CuCr4AlTe8 in F-43m was studied in DFT (PBE), where its net magnetic moment μ equals 0.85 μ_B/atom.